Computed values

clean Cu(111), bis(ethylcyclopentadienyl)ruthenium adsorbed on a full inhibitor layer of 1,2-ethanedithiol (bound by ethanedithiol → C2H5S2* + ½ H2; 6.1 per nm²), less one molecule per cell,, simulation cell cross-section 1.48 nm² by r2SCAN+rVV10 (remark: the reference layer relaxed to a lower form) -> minimum interatomic distance between H of the adsorbed molecule and S of the inhibitor layer 2.81 Å, height of the precursor's Ru relative to the undisturbed layer's topmost non-H atom 2.1 Å, net Bader charge of the adsorbed molecule -0.01 e